Simulation summary

1. PtNi₂CuAl₄ in P4mm: vdW-DF (remark: doubtful: it includes the strain energy of another functional's geometry) ΔEf -0.6 eV/atom
2. Li₂YBiTe₄ in P2/m, neutral lithium on the tellurium site (next to 2 Bi, 3 Li and 1 Y), supercell size: 32 atoms, reference: pure elements: PBEsol (remark: doubtful) formation enthalpy 1.5 eV
3. LiSbS in P2₁/m, substitutional bismuth on the sulfur site, 1 out of 8: optB88-vdW total magnetic moment per cell 0.953 μB, largest local magnetic moment (spin contribution) 0.405 μB
4. GaBP₂ in Pmc2₁, neutral gallium self-interstitial, supercell size: 32 atoms, reference: pure elements: r2SCAN+D3(BJ)-ATM formation enthalpy 3.9 eV
5. Zr3TiN4 in I4/mmm, O substituting for N (next to 1 Ti and 5 Zr), 1 in 16: PBEsol density of states within about 0.4 eV of the Fermi energy 0.397 states/eV per atom
6. Li₂Mg₂BiAs in P-4m2: PBEsol+D3 enthalpy of mixing ΔH_mix from the F-43m end members LiMgAs and LiMgBi 28.48 meV per atom
7. 2H-BaNiO₃, substitutional gallium on the nickel site, 1 out of 6: PBEsol energy of substitution -1.1 eV
8. TiZrO in P3m1: BEEF-vdW density of states within about 0.4 eV of the Fermi energy 0.440 states/eV per atom
9. half-Heusler HoNiBi: PBEsol density of states within about 0.2 eV of the Fermi energy 2.679 states/eV per atom, Fermi velocity averaged over the Fermi surface 0.668 10⁵ m/s, near-EF spin polarization -88.50 %, largest local magnetic moment (spin contribution) 3.659 μB
10. W2Rh3Zn in P4/mmm, neutral Zn vacancy, 24-atom cell, from the pure elements: PET-OMat-S (machine-learned potential) formation enthalpy 2.1 eV
11. BaPb3Ca4Te8 in I4/mmm: B3PW91 (remark: doubtful: it includes the strain energy of another functional's geometry) enthalpy of mixing ΔH_mix from the P4/mmm end members BaCaTe₂ and PbCaTe₂ 6.888 meV per atom
12. Hf₄Zn₅GaAl₆ in Cm, dopants far apart: r2SCAN (remark: doubtful: the average over energy may be far from the value at the Fermi level itself, and can even change the other way) density of states within about 0.4 eV of the Fermi energy 0.256 states/eV per atom
13. Ba₂CaMg₃ in P4/mmm: r2SCAN density of states within about 0.4 eV of the Fermi energy 0.888 states/eV per atom
14. Cu₄CoSi₂S₇ in C2: PET-OMat-S+D3(BJ) (machine-learned potential) (remark: not the ground state) incompressibility 87 GPa
15. ScTiNi in Pnma, Ta substituting for Sc, 1 in 8: PBEsol density of states within about 0.4 eV of the Fermi energy 0.870 states/eV per atom
16. ordered Rb₂K₄Sb₀.₅As₀.₅Bi in Imm2: PBEsol enthalpy of mixing ΔH_mix from the P-6m2 end members Rb₂K₄SbBi and Rb₂K₄AsBi -0.295 meV per atom
17. HfTi₄C₂N₃ in I4mm, substitutional niobium on the hafnium site, 1 out of 5: optPBE-vdW (remark: doubtful: it includes the strain energy of another functional's geometry) energy of substitution 1.3 eV
18. Sc5SeS5 in C2/m, (100) surface, 10.9 Å film: PBEsol surface formation energy 1.6 J m⁻²
19. Ti₄C₂AsP in P-6m2, (11-20) surface plane, t_film = 4.7 Å: PBEsol surface formation energy 2.5 J m⁻²
20. Hf2TiNbSi8 in C222, Sc substituting for Hf, 1 in 8: PBEsol density of states within about 0.4 eV of the Fermi energy 0.284 states/eV per atom
21. beta-Sr2SiO4 in P21/c: DD-r2SCANH calculated largest eigenvalue gap in the neighborhood of the Fermi level 8.180 eV, calculated energy of the lowest unoccupied state relative to the highest occupied state 8.180 eV
22. Ca₃Pt₇Zn₂ in C2/m, substitutional silver on the zinc site, 1 out of 6: PBEsol energy of substitution 1.2 eV
23. VMnNi₁₄ in P4/mmm, neutral hydrogen interstitial, supercell size: 32 atoms: v2-sregTM (remark: doubtful) density of states within about 0.4 eV of the Fermi energy 1.157 states/eV per atom, near-EF spin polarization -34.77 %, total magnetic moment per cell 16.18 μB, largest local magnetic moment (spin contribution) 3.120 μB
24. Sc4InSnC2 in P-6m2: HSE06 density of states within about 0.4 eV of the Fermi energy 0.232 states/eV per atom